| formula | functional | remark | E_form⁰ with respect to hcp Hf and α-B [eV] |
|---|---|---|---|
| Hf-for-B substitution in a suspended h-BN monolayer | r2SCAN+rVV10 | depends on the cell's size; not checked against measurements | 3.98 |